Simulation summary

Within r2SCAN+SOC, AgHg₂GaS₄ (silver mercury gallium sulfide) (I4̄2m) is found to have a formation enthalpy of -0.45 eV/atom.

Within DFT-PBEsol, YTiSb (yttrium titanium antimonide) (P4/nmm) is found to have a formation enthalpy of -0.82 eV/atom.

Within r2SCAN+D3(BJ), Ba₃NF₃ (Pm3̄m) is found to have a formation enthalpy of -2.85 eV/atom.

ScSb₂Se₃SBr (Cm) was studied in r2SCAN+D3(BJ)-ATM (remark: doubtful: it includes the strain energy of another functional's geometry), where its formation enthalpy equals -0.96 eV/atom.

Within DFT-PBEsol, Ti2IrSi5 (C222) is found to have a formation enthalpy of -0.60 eV/atom.

ScZn₂ intermetallic (P6/mmm) was studied in DFT (LDA), where its formation enthalpy equals -0.40 eV/atom.

Al₂In₃N₂P₃ (R3m) was studied in DFT-HSE06, where its formation enthalpy equals -0.28 eV/atom.

Within DFT-PBEsol, Zn₃MgS₃Se (Amm2) is found to have a formation enthalpy of -0.93 eV/atom.

Within RPA@r2SCAN, NbW₂Mo intermetallic (Fm3̄m) is found to have a formation enthalpy of -0.04 eV/atom.

Within MS1, VMoNi10 (P-1) (remark: doubtful: it includes the strain energy of another functional's geometry) is found to have a formation enthalpy of -0.06 eV/atom.

Within DFT-HSE06, ZnGeO₃ (Amm2) (remark: doubtful: it includes the strain energy of another functional's geometry) is found to have a formation enthalpy of -1.65 eV/atom.

Within MACE-MPA-0 (machine-learned potential), Zr₃Sc₃Ru₂Pt₄ intermetallic (I4/mmm) is found to have a formation enthalpy of -0.95 eV/atom.